SiFI on Si/Ti-terminated Ti5Si3(0001) was studied in rev-vdW-DF2 (remark: the program warned about an electronic state), where its net Bader charge on the adsorbate equals -0.95 e, its work function change on adsorption (one adsorbate per 1.44 nm²) equals 0.15 eV and its highest harmonic wavenumber of the adsorbate equals 547 cm-1.

Within rev-vdW-DF2, NbCl5 adsorbed on Si-terminated NbSi2(10-12) precovered with 7.8 Cl per nm² (1.53 nm² cell) (remark: the surface itself rearranges; the layer has a lower arrangement that the search missed) is found to have a net Bader charge on the adsorbate of -0.01 e, a work function change on adsorption of -0.09 eV and a highest harmonic wavenumber of the adsorbate of 427 cm-1.

K migration by the vacancy mechanism in Ti2AlC (P63/mmc) (on Al's site, paired with a vacancy of Al) was studied in r²SCAN (remark: this method missed its lab check; a structure wasn't relaxed in its final electronic state; diffusion in real samples may be far faster), where its activation energy of diffusion with equilibrium vacancies (against bulk Al) equals 3.53 eV.

Within HSE06, the point defect Ti(Hf) in zircon-type HfSiO4 (charge +1, spin 1/2, about C1 symmetry, nucleus: Hf with 8 O at 2.06 to 2.32 Å, 2.13 Å from the atom with the most spin) (remark: the isotropic part lacks core polarization) is found to have a principal ¹⁷⁷Hf hyperfine value (smallest in size) of -17.0 MHz, a principal ¹⁷⁷Hf hyperfine value (middle in size) of -18.1 MHz and a principal ¹⁷⁷Hf hyperfine value (largest in size) of -19.5 MHz.

gaseous YH(tBu)2 (name: bis(tert-butyl)hydridoyttrium) was studied in G0W0@ωB97X-D3(BJ)//ωB97X-D3(BJ) (remark: not checked against measurements), where its binding energy of occupied level 13 (counted from the highest, with levels of like energy grouped) equals 31.5 eV.

Within RPBE on r2SCAN geometries, migration of the Sb interstitial in TiAlN2 (titanium aluminum nitride) (I41/amd) (an ordered alloy) (remark: not checked against measurements) is found to have a migration barrier (along [100]) of 2.36 eV, a migration barrier (within the (001) plane) of 2.58 eV, a migration barrier (in all three dimensions) of 2.79 eV, a solution energy at the highest saddle (against bulk Sb) of 15.68 eV, an energy of the true interstitial above the lowest form, where it takes a host atom's site of 1.28 eV and a migration barrier as a true interstitial, never resting on a host atom's site of 1.08 eV.

a bilayer of GaSe-type GaInS2 (S-In-Ga-S from the bottom) on GaSe-type GaInS2 (S-Ga-In-S from the bottom) in AbbA CbbC stacking (sites lettered from the bottom, anions in capitals) was studied in r2SCAN+rVV10 (remark: not checked against measurements), where its energy relative to AbbA BaaB stacking equals 5.78 meV per unit cell, its interlayer spacing between the facing atomic planes equals 3.085 Å, its interlayer shear mode of rigid layers equals 14.0 cm-1 and its interlayer breathing mode of rigid layers equals 26.6 cm-1.

Within HSE06 (relaxed in HSE06), one Cl atom replacing one O atom in a-InGaZnO4 at a reduced density of 5.24 g/cm³ (remark: a learned potential made the glass; not checked against measurements) is found to have a standard deviation over sites of the Fermi level, counted upwards from the conduction band minimum, at which the ion takes two electrons and parts into a neutral O vacancy and a distant ion (charge +1) of 0.19 eV.

Within harmonic transition-state theory on optB88-vdW//rev-vdW-DF2, the bond-breaking step CH3CH2I* → C2H5* + I* on oxygen-precovered molybdenum (110), 10.7 O nm⁻² (1.12 nm² cell) (remark: the same calculation in rev-vdW-DF2 missed its lab check on clean surfaces' barriers; the layer has a lower arrangement that the search missed; the barrier may be too high, as the path starts above the reactants' lowest state; the layer rearranges into a higher form than its reference, and a lower one may exist) is found to have a log10 of the forward rate constant in s⁻¹ (200 °C) of 4.0, a log10 of the forward rate constant in s⁻¹ (300 °C) of 5.6, a log10 of the forward rate constant in s⁻¹ (400 °C) of 6.8 and a log10 of the backward rate constant in s⁻¹ (300 °C, per site at unit coverages) of -5.2.

the Y2O3 model cluster YCl2(H2O)-OY(OH)2(H2O) at the second intermediate of its yttrium–oxygen bond cleavage by H3PO4 in aqueous medium (3 further explicit waters, etchant at 1 mol/L, a path on which the metal first binds the new group; at this point: with the bond whole and a new group other than water on the metal) was studied in B3LYP-D4/C-PCM, where its Y-O distance (bond to the leaving group) equals 2.247 Å.

Within r²SCAN, an extra Sn atom in amorphous SiOCN with 11% H (charge +2, Fermi level at mid-gap, mean over cells' lowest sites) (remark: not checked against measurements; the glass is a bond-switching model) is found to have a solution energy (against bulk Sn) of 3.34 eV and a solution energy (against a free Sn atom) of 0.22 eV.

The band of the antisymmetric Si-N stretch of NH bonded to two Si (mixed with the bend of NH bonded to two Si; 9 modes per cell) on β-Si3N4(0001) with 6.0 Cl and 6.0 NH per nm² (1.5 nm² cell) was studied in rev-vdW-DF2, where its mean length of the stretching bonds equals 1.700 Å.

The band of the N-C stretch of CH2 bonded to C and N (mixed with the N-C stretch of CH3 bonded to N; 3 modes per cell) at the reacting site after the step Si-H* + Hf(NEtMe)4 → Si-Hf(NEtMe)3* + HNEtMe on fully H-covered Si(111) surface (one terminal H per first-layer Si) (1.2 nm² cell) was studied in r2SCAN+rVV10 (remark: not checked against measurements; the product may have lower forms), where its infrared intensity (per cell, field normal to the surface) equals 12 km/mol.

The band of the antisymmetric C-H stretch of CH3 bonded to N (the 2nd highest in wavenumber of 3 such; 12 modes per cell) at the reacting site after the step Hf(NMe2)4 → Hf(NMe2)3* + NMe2* on bare GaN(10-10) (1.0 nm² cell) was studied in rev-vdW-DF2 (remark: not checked against measurements; the product may have lower forms), where its infrared intensity (per cell, field normal to the surface) equals 75 km/mol.

Within ωB97M-V/SMD//B3LYP-D4 with no outer waters, the dication [Fe(C6H9N3O2)(OH)(H2O)3]²⁺ in water (octahedral, sextet, ligand bound by 1 carboxyl O and 1 ring N, protonated at amine N and ring N; ligand, in any protonation state: L-histidinate) is found to have an intrinsic atomic orbital charge on Fe of 1.88 e, an intrinsic atomic orbital charge on the L-histidinate ligand of 0.40 e, a mean intrinsic atomic orbital charge per water ligand of 0.10 e, an intrinsic atomic orbital charge on the hydroxide ligand of -0.58 e, an intrinsic atomic orbital charge on the most positive H of 0.444 e and a spin population on Fe of 4.30.

Within RPBE on r2SCAN+rVV10 geometries, a short-circuited thin-film capacitor of (001)-oriented P4mm PbTiO3 contacted by the RuO2 planes of two SrRuO3(001) electrodes (17 cation planes thick, ending in PbO, cubic perovskite SrRuO3 strained to fit the film, abrupt single-domain model, with Ca in place of all the outermost cations at its top interface, at the top electrode) (remark: the same calculation in r2SCAN+rVV10 missed its lab check; sensitive to spin; a band edge is near the Fermi level in r2SCAN+rVV10, so carriers may spill into the film; includes any change in the interface's bonding) is found to have a change in the electron barrier on polarization switching (pointing away from the electrode minus toward it) of 1.35 eV.

Within RPBE//r2SCAN+rVV10, the reaction O-H* + ZrBr4 → O-ZrBr3* + HBr (first ligand exchange) on hydroxylated m-HfO2(-111) surface with 2.3 nm⁻² terminal and 2.3 nm⁻² bridging OH (1.31 nm² cell) (remark: r2SCAN+rVV10 missed its lab check on barriers; a barrierless path may exist; a higher saddle may lie on the way; a lower path may exist; other bonds change too; the path ends above the lowest product, and the step's own rise may be far lower) is found to have an overall barrier (largest rise from any state to a later one, desorption included) of 0.64 eV.

Within PBEsol ΔSCF on r2SCAN+rVV10 geometries, an N atom (in C4H13N2OTi; bonded to 2 C and Ti; one of 2 alike) of the adsorbed product of the step O-Ti(NMe2)3* + OH → O-Ti(NMe2)2(OH)* + NMe2 (earlier: Ti(NMe2)4 binds at O-H and loses NMe2 as HNMe2) on OH-terminated anatase TiO2(001) (4.7 terminal OH nm⁻²) (coverage 0.78 per nm²) (remark: its lab check passed, but had no case like this; the real surface's full reconstruction is left out; the product may have lower forms) is found to have a core-level N 1s binding energy (from the vacuum level of the adsorbate-free surface, calibrated to one measured line) of 403.01 eV.

polar orthorhombic (Pca21) HfO2 with Sn on 6.25% of the cation sites ((111) film at +2% biaxial strain, one quasi-random Hf30Sn2O64 cell, uniform polarization reversal with oxygen crossing the cation planes, through Pbcm) was studied in HSE06 on r2SCAN+rVV10 geometries, where its theoretical band gap (at the transition state) equals 5.22 eV.

Within r2SCAN-D4//ωB97X-D3(BJ), the gas-phase dissociative ionization Co(CO)(NO)(thf) + e⁻ → Co(CO)(NO)⁺ + C4H8O + 2 e⁻ (thf: tetrahydrofuran) (remark: not checked against measurements) is found to have a thermochemical threshold energy at 0 K of 9.01 eV.

Within r2SCAN-D4/SMD//B3LYP-D4, the reaction in which the F⁻ anion splits the Si–O bond of SiF3–OZr(OH)3 (a cluster model of zirconium silicate) in water (3 further explicit waters, etchant at 1 mol/L, associative path) (remark: this method missed its lab check; includes the metal's uptake of water; the metal may hold too few waters; forms with a further bridge, which can be much lower, were left out) is found to have a Gibbs energy of the third intermediate relative to the separated reactants (adduct, 25 °C) of -61.5 kJ/mol, a Gibbs energy of the fourth transition state relative to the separated reactants (Si-O breaks, 25 °C) of -22.3 kJ/mol and a Gibbs energy of the product complex relative to the separated reactants (25 °C) of -40.6 kJ/mol.

An O atom (neighbours Ga at 1.88 Å (which has 4 O), Ga at 1.95 Å (5 O), Ga at 1.95 Å (4 O); 3.85 Å from the defect) at an O vacancy (charge 0; the missing O was bonded to 2 Ga and 1 Zn; nearest metals Ga at 1.5 Å, Ga at 1.6 Å, Zn at 2.7 Å, Ga at 3.0 Å and Ga at 3.5 Å) in amorphous In-Ga-Zn oxide (In:Ga:Zn = 1:4:1) was studied in HSE06 ΔSCF on r2SCAN geometries (remark: not checked against measurements; a learned potential made the glass), where its core-level O 1s binding-energy shift (relative to its element's mean in the defect-free film) equals 0.88 eV.

The point defect O(As) in B3 AlAs (net spin 1 μB at charge 0 and 0 μB at charge -1) was studied in DD-r2SCAN (remark: such values missed their lab check), where its vertical photoionization energy (electron release from charge -1) equals 1.69 eV, its vertical emission energy if radiative (hole capture at charge -1) equals 0.66 eV and its vertical photoionization energy (hole release from charge 0) equals 2.30 eV.

Within GGA-PBEsol, the band of the rock of CH3 bonded to N (the 3rd highest in wavenumber of 4 such; 2 modes per cell) at the reacting site after the step Hf-O-H* + SiH(NMe2)3 → Hf-O-SiH(NMe2)2* + HNMe2 (earlier: HfCl4 binds at O-H and loses Cl as HCl, then H2O replaces the grafted group's Cl with OH, releasing HCl (three times)) on OH-terminated α-cristobalite SiO2(101) with 4.9 single Si-OH groups per nm² (1.6 nm² cell) (remark: not checked against measurements; the product may have lower forms; rough, from few k-points) is found to have an infrared intensity (per cell, summed over both in-plane directions) of 4.7 km/mol.